Formula	System	Method	Remark	Result
slab model of the orthorhombic Pca21 Hf<sub>0.5</sub>Zr<sub>0.5</sub>O<sub>2</sub> (100) surface (free-standing, 6 cation layers)	polar axis c, Hf and Zr in alternating planes, 1×2 cell, bare, doped with 2 In for Hf and 1 O vacancy per 51 Å² cell, dopants in the outermost cation layer at the face with the lower vacuum level before doping	LDA on r2SCAN+rVV10 geometries	not checked against measurements; the doped film is only metastable	incorporation energy per In dopant from C-type In<sub>2</sub>O<sub>3</sub>, with monoclinic HfO<sub>2</sub> as by-product 0.009 eV per In; change in the vacuum-level step ΔE<sub>vac</sub> due to doping (high-E<sub>vac</sub> minus low-E<sub>vac</sub> surface, labeled before doping) 0.14 eV
freestanding (001)-oriented monoclinic ZrO<sub>2</sub> (P21/c) thin film with a thickness of 6 cation layers	2×1 in-plane supercell, bare slab, 2 In replacing Zr plus 1 O vacancy in a 54 Å² cell, dopants in the film's middle layers	r2SCAN on r2SCAN+rVV10 geometries	not checked against measurements; the doped film is only metastable	incorporation energy per In dopant from C-type In<sub>2</sub>O<sub>3</sub>, with monoclinic ZrO<sub>2</sub> as by-product 0.933 eV per In; magnitude of the doping-induced change in the vacuum-level step 0.31 eV
slab model of the orthorhombic Pca21 HfO<sub>2</sub> (100) surface (free-standing, 6 cation layers)	c as the polar axis, adsorbate-free 1×2 supercell of area 51 Å² containing 2 In_Hf and 1 V_O, dopants in the second cation layer from the surface	r2SCAN on r2SCAN+rVV10 geometries	not checked against measurements	incorporation energy per In dopant from C-type In<sub>2</sub>O<sub>3</sub>, with monoclinic HfO<sub>2</sub> as by-product 0.730 eV per In; change in vacuum-level discontinuity on dopant incorporation (surface near the dopants minus remote surface) -0.38 eV